Calculated properties

Calculations on electron ionization of gaseous PtH with loss of a neutral hydrogen atom to leave Pt⁺ + 2e⁻ with PBE0-D3(BJ)//ωB97X-D3(BJ) (remark: not checked against measurements) yield a thermochemical reaction threshold ΔE(0 K) of 12.37 eV.
With CCSD(T)//ωB97X-D3(BJ), we obtain for dissociative electron ionisation of an isolated ZrCl2Br molecule giving neutral ZrClBr, Cl⁺ and 2 outgoing electrons (remark: not checked against measurements) a thermochemical reaction threshold ΔE(0 K) of 18.17 eV.
With B2GP-PLYP-D3(BJ)//ωB97X-D3(BJ), we obtain for the gas-phase dissociative electron attachment e⁻ + nBu → nPr⁻ + CH2 (parent molecule: butyl radical) (remark: not checked against measurements) a thermochemical reaction threshold ΔE(0 K) of 4.25 eV.
With PBE0-D3(BJ)//ωB97X-D3(BJ), we obtain for Cl-atom loss on electron ionization of gaseous CoCl2Br (products: CoClBr⁺ + Cl + 2 e⁻) (remark: not checked against measurements) a thermochemical reaction threshold ΔE(0 K) of 12.14 eV.
With B2GP-PLYP-D3(BJ)//ωB97X-D3(BJ), we obtain for the gas-phase dissociative ionization e⁻ + SiCl2(NHMe2) → SiCl2⁺ + HNMe2 + 2 e⁻ (remark: not checked against measurements) a thermochemical reaction threshold ΔE(0 K) of 10.72 eV.
Calculations on the gas-phase ion-pair formation e⁻ + AlCl2(NMe2) → AlCl(NMe2)⁺ + Cl⁻ + e⁻ with B2GP-PLYP-D3(BJ)//ωB97X-D3(BJ) (remark: not checked against measurements) yield a thermochemical reaction threshold ΔE(0 K) of 8.60 eV.
Calculations on dissociative electron ionisation of an isolated SiH2I2 molecule giving neutral SiH2I, I⁺ and 2 outgoing electrons with PBE0-D3(BJ)//ωB97X-D3(BJ) (remark: not checked against measurements) yield a thermochemical reaction threshold ΔE(0 K) of 13.41 eV.
With B2GP-PLYP-D3(BJ)//ωB97X-D3(BJ), we obtain for the gas-phase dissociative ionization e⁻ + Mo(CO)4(PMe3) → Mo(CO)3(PMe3)⁺ + CO + 2 e⁻ (remark: not checked against measurements) a thermochemical reaction threshold ΔE(0 K) of 8.97 eV.
Calculations on the gas-phase dissociative electron attachment e⁻ + BMe3(PH3) → BMe2(PH3) + CH3⁻ with PBE0-D3(BJ)//ωB97X-D3(BJ) (remark: not checked against measurements) yield a thermochemical reaction threshold ΔE(0 K) of 3.46 eV.
Calculations on dissociative ionization of gaseous C3H6 by electron impact to give rearranged CH3CHCH⁺, neutral H and 2 outgoing electrons (parent molecule: propene) with r²SCAN-D4//ωB97X-D3(BJ) yield a thermochemical reaction threshold ΔE(0 K) of 11.84 eV.
Calculations on the gas-phase dipolar dissociation e⁻ + Sc(OH) → Sc⁺ + OH⁻ + e⁻ with r²SCAN-D4//ωB97X-D3(BJ) (remark: not checked against measurements; an electronic state is unsure) yield a thermochemical reaction threshold ΔE(0 K) of 9.64 eV.
With r²SCAN-D4//ωB97X-D3(BJ), we obtain for the gas-phase dissociative ionization e⁻ + GeMe3 → GeMe2 + CH3⁺ + 2 e⁻ (remark: not checked against measurements; a structure keeps a stray imaginary mode) a thermochemical reaction threshold ΔE(0 K) of 12.21 eV.
Calculations on the gas-phase dissociative electron attachment e⁻ + In(MeCp)Me2 → InMe2⁻ + MeCp with PBE0-D3(BJ)//ωB97X-D3(BJ) (remark: not checked against measurements) yield a thermochemical reaction threshold ΔE(0 K) of 1.27 eV.
With r²SCAN-D4//ωB97X-D3(BJ), we obtain for the gas-phase dissociative electron attachment e⁻ + TaFCl3 → TaFCl2 + Cl⁻ (remark: not checked against measurements; a ground state's spin is unsure) a thermochemical reaction threshold ΔE(0 K) of 0.82 eV.
Calculations on gas-phase negative ion formation via e⁻ + MoClBr3 → MoBr3 + Cl⁻ with PBE0-D3(BJ)//ωB97X-D3(BJ) (remark: not checked against measurements) yield a thermochemical reaction threshold ΔE(0 K) of -0.05 eV.
Calculations on dissociative electron ionisation of an isolated TiH3(SH) molecule giving neutral TiH2(SH), H⁺ and 2 outgoing electrons with r²SCAN-D4//ωB97X-D3(BJ) (remark: not checked against measurements) yield a thermochemical reaction threshold ΔE(0 K) of 16.03 eV.
Calculations on the gas-phase dissociative electron attachment e⁻ + HfCl(OMe)2 → Hf(OMe)2 + Cl⁻ with B2GP-PLYP-D3(BJ)//ωB97X-D3(BJ) (remark: not checked against measurements) yield a thermochemical reaction threshold ΔE(0 K) of 1.57 eV.
With ωB97M-V//ωB97X-D3(BJ), we obtain for the gas-phase ion-pair formation e⁻ + Ga(allyl)Me → GaMe⁺ + allyl⁻ + e⁻ (remark: not checked against measurements) a thermochemical reaction threshold ΔE(0 K) of 8.06 eV.
Calculations on the gas-phase dissociative electron attachment e⁻ + GeMe(OMe) → GeMe + OCH3⁻ with r²SCAN-D4//ωB97X-D3(BJ) (remark: not checked against measurements) yield a thermochemical reaction threshold ΔE(0 K) of 2.32 eV.
Calculations on dissociative ionization of gaseous MoF4(NH2) to MoF4⁺ + NH2 + 2e⁻ by electron impact with B2GP-PLYP-D3(BJ)//ωB97X-D3(BJ) (remark: not checked against measurements) yield a thermochemical reaction threshold ΔE(0 K) of 12.52 eV.
With PBE0-D3(BJ)//ωB97X-D3(BJ), we obtain for the gas-phase dissociative ionization e⁻ + ZnMe(CH2SiMe3) → ZnMe⁺ + CH2SiMe3 + 2 e⁻ (remark: not checked against measurements) a thermochemical reaction threshold ΔE(0 K) of 10.38 eV.
Calculations on the gas-phase dissociative ionization e⁻ + C6F14 → n-C4F9 + C2F5⁺ + 2 e⁻ (parent molecule: perfluorohexane) with ωB97M-V//ωB97X-D3(BJ) yield a thermochemical reaction threshold ΔE(0 K) of 12.86 eV.
With B2GP-PLYP-D3(BJ)//ωB97X-D3(BJ), we obtain for ScCl2⁻ formation by electron attachment to gas-phase ScHCl2 with loss of a neutral hydrogen atom (remark: not checked against measurements) a thermochemical reaction threshold ΔE(0 K) of 1.42 eV.
Calculations on the gas-phase dissociative ionization e⁻ + InH2(NMe2) → InH2 + NMe2⁺ + 2 e⁻ with PBE0-D3(BJ)//ωB97X-D3(BJ) (remark: not checked against measurements; a ground state's spin is unsure; the ion is taken intact, though it has a lower isomer) yield a thermochemical reaction threshold ΔE(0 K) of 11.25 eV.
With PBE0-D3(BJ)//ωB97X-D3(BJ), we obtain for the gas-phase DEA channel GeH(OH) + e⁻ → GeH + OH⁻ (remark: not checked against measurements) a thermochemical reaction threshold ΔE(0 K) of 2.58 eV.
Calculations on the gas-phase dissociative ionization e⁻ + ZnEt(CF3) → Zn(CF3)⁺ + C2H5 + 2 e⁻ with B2GP-PLYP-D3(BJ)//ωB97X-D3(BJ) (remark: not checked against measurements) yield a thermochemical reaction threshold ΔE(0 K) of 11.07 eV.
Calculations on dissociative electron ionisation of an isolated SiHClBrI molecule giving neutral SiHClI, Br⁺ and 2 outgoing electrons with PBE0-D3(BJ)//ωB97X-D3(BJ) (remark: not checked against measurements) yield a thermochemical reaction threshold ΔE(0 K) of 15.53 eV.
With CCSD(T)//ωB97X-D3(BJ), we obtain for the gas-phase DEA channel CHF2CF2CH2F + e⁻ → CHF2CF2⁻ + CH2F (parent molecule: 1,1,2,2,3-pentafluoropropane) (remark: not checked against measurements) a thermochemical reaction threshold ΔE(0 K) of 2.44 eV.
With PBE0-D3(BJ)//ωB97X-D3(BJ), we obtain for the Zr⁻ + I channel of DEA to gaseous ZrI (remark: not checked against measurements; includes a large, rough spin-orbit shift; a ground state's spin is unsure; an atom's spin-orbit lowering may be too small) a thermochemical reaction threshold ΔE(0 K) of 3.03 eV.
Calculations on the gas-phase dissociative electron attachment e⁻ + tBu-dad → (CH3)2CNCHCHNC(CH3)3⁻ + CH3 (parent molecule: 1,4-di-tert-butyl-1,4-diazabutadiene) with PBE0-D3(BJ)//ωB97X-D3(BJ) (remark: not checked against measurements) yield a thermochemical reaction threshold ΔE(0 K) of 1.46 eV.
With B2GP-PLYP-D3(BJ)//ωB97X-D3(BJ), we obtain for the gas-phase ion-pair formation e⁻ + SiMe(OH)2 → Si(OH)2⁺ + CH3⁻ + e⁻ (remark: not checked against measurements) a thermochemical reaction threshold ΔE(0 K) of 10.74 eV.
Calculations on the gas-phase dissociative ionization e⁻ + SnF4(CO) → SnF4⁺ + CO + 2 e⁻ with PBE0-D3(BJ)//ωB97X-D3(BJ) (remark: not checked against measurements) yield a thermochemical reaction threshold ΔE(0 K) of 14.10 eV.